{"compound": "Mn2CoAl", "space_group": "F-43m, no. 216", "system": "Rh at the Co position (Rh_Co), site fraction 1/8", "method": "r²SCAN", "substitution energy [eV]": -1.12}